Simulation summary

## monoclinic NaCuAlF6 (sodium copper aluminum fluoride) [C2/c]
r2SCAN+U results
occupation n_3d per Cu atom: 9.1
DOS-weighted average of E − E_VBM over occupied Cu 3d states: -2.98 eV
occupation n_3p per Al atom: 0.5
DOS-weighted average of E − E_VBM over occupied Al 3p states: -4.36 eV
occupation n_2p per F atom: 5.7
DOS-weighted average of E − E_VBM over occupied F 2p states: -3.13 eV

## LaCu6Au6 [Immm]
r2SCAN results
occupation n_5d per La atom: 2.3
centre of gravity of the occupied La 5d states with respect to the Fermi energy: -3.62 eV
occupation n_4f per La atom: 0.2
centre of gravity of the occupied La 4f states with respect to the Fermi energy: -2.89 eV
occupation n_3d per Cu atom: 9.8
centre of gravity of the occupied Cu 3d states with respect to the Fermi energy: -2.71 eV

## monoclinic C23H13NO2 [P2_1/m]
r2SCAN+rVV10 results
occupation n_2p per C atom: 2.7
DOS-weighted average of E − E_VBM over occupied C 2p states: -4.88 eV
occupation n_1s per H atom: 0.7
DOS-weighted average of E − E_VBM over occupied H 1s states: -5.74 eV
occupation n_2p per O atom: 4.5
DOS-weighted average of E − E_VBM over occupied O 2p states: -3.55 eV

## BaMg2Ag2Sn2 [R-3m]
r2SCAN results
occupation n_5p per Ba atom: 6.0
centre of gravity of the occupied Ba 5p states with respect to the Fermi energy: -14.13 eV
occupation n_4d per Ag atom: 9.8
centre of gravity of the occupied Ag 4d states with respect to the Fermi energy: -5.29 eV
occupation n_5s per Sn atom: 1.7
centre of gravity of the occupied Sn 5s states with respect to the Fermi energy: -7.45 eV

## tetragonal Tl4NpO5 (thallium neptunium oxide) [I4/m]
r2SCAN+U results
occupation n_6s per Tl atom: 1.7
DOS-weighted average of E − E_VBM over occupied Tl 6s states: -3.79 eV
occupation n_6p per Tl atom: 0.7
DOS-weighted average of E − E_VBM over occupied Tl 6p states: -3.26 eV
occupation n_6d per Np atom: 1.7
DOS-weighted average of E − E_VBM over occupied Np 6d states: -4.13 eV

## tetragonal MgRuSbO6 [P4_2nm]
r2SCAN results
occupation n_2p per O atom: 5.0
DOS-weighted average of E − E_VBM over occupied O 2p states: -3.11 eV

## tetragonal La2Ni4GaSb3 (lanthanum nickel gallium antimonide) [P-4m2]
r2SCAN results
occupation n_5d per La atom: 2.3
centre of gravity of the occupied La 5d states with respect to the Fermi energy: -2.62 eV
occupation n_4f per La atom: 0.2
centre of gravity of the occupied La 4f states with respect to the Fermi energy: -1.79 eV
occupation n_3d per Ni atom: 8.9
centre of gravity of the occupied Ni 3d states with respect to the Fermi energy: -1.85 eV

## orthorhombic Ag2MgScF7 (silver magnesium scandium fluoride) [Imm2]
r2SCAN results
occupation n_4d per Ag atom: 10
DOS-weighted average of E − E_VBM over occupied Ag 4d states: -0.86 eV
occupation n_3d per Sc atom: 1.0
DOS-weighted average of E − E_VBM over occupied Sc 3d states: -4.80 eV
occupation n_2p per F atom: 5.7
DOS-weighted average of E − E_VBM over occupied F 2p states: -3.97 eV